First-principles data

## YAlPAs in R3m
PET-OMat-S (machine-learned potential) results
formation energy: -0.65 eV atom⁻¹

## MgHgS2 in R3m, on the lattice of MgCdS2
GGA-PBEsol results
theoretical minimum direct band gap: 0.668 eV

## A-La2O3, biaxially strained by -0.8% in the (0001) plane
r²SCAN results
remark: doubtful
directionally averaged hole effective mass (harmonic mean): 1.636 mₑ

## HgSeTe2Zn2 in P3m1, biaxially strained by -2.4% in the (0001) plane
PBE+D3 results
mean atomic volume: 27.6 Å³/atom

## zinc-blende GaAs in F-43m, +2% biaxial strain in the (110) plane, other dimensions held
Tersoff (force field) results
lowest zone-center optical phonon frequency (negative if imaginary): 329.7 cm⁻¹

## C5Si4Sn in R3m, +1.6% uniaxial deformation along [0001]
GFN1-xTB (tight binding) results
CBM effective mass: 0.63 mₑ

## Ge4Mo3Si4V in Imm2, biaxially strained by +1.2% in the (001) plane
GGA-PBE results
DOS within ~0.4 eV of E_F: 0.304 states/eV per atom
strain energy per atom: 4.761 meV atom⁻¹
mean in-plane stress (negative in compression): 4.430 GPa

## Bi2MnFeO6 in R3, -1% biaxial strain in the (0001) plane
GGA-PBEsol results
lattice strain Δd/d_0 of the (0001) planes: 1.296 %

## Al2As2GaP in Cm, +3.6% uniaxial deformation along [100]
HSE06@PBE results
theoretical E_gap: 1.88 eV

## Al5As2P2Sb in I-4m2
GGA-PBE results
mean atomic volume: 23.6 Å³/atom

## Ba2O6SnZr in P4/mmm
GGA-PBEsol results
a: 4.175 angstrom
unit-cell edge length c: 8.278 angstrom
density ρ: 6.682 g/cm3
mean NN distance: 2.243 angstrom

## TiTaNbN3 in Imm2, +1% uniaxial strain along [010], other dimensions held
r²SCAN results
mean NN distance: 2.144 angstrom
d_min(Ti–first shell): 2.079 angstrom
d_max from Ti to its first coordination shell: 2.201 angstrom

## BiClCuP in P3m1
DFT-LDA results
lowest zone-center optical phonon frequency (negative if imaginary): 38.06 cm⁻¹

## CaGe2Mn2 in I4/mmm
vdW-DF2 results
remark: doubtful: it includes the strain energy of another functional's geometry
formation energy: -0.26 eV atom⁻¹

## AgNiV in Imm2
PET-OMat-S (machine-learned potential) results
mean atomic volume: 13.8 Å³/atom

## Au3Co3Fe2 in P-4m2, with the lattice vectors of Fe2Co3Cu3
RPBE results
remark: doubtful: the k-mesh, or the interpolation on it, may be too coarse
DOS within ~0.2 eV of E_F: 0.718 states/eV per atom
spin polarization P close to the Fermi level: -62.46 %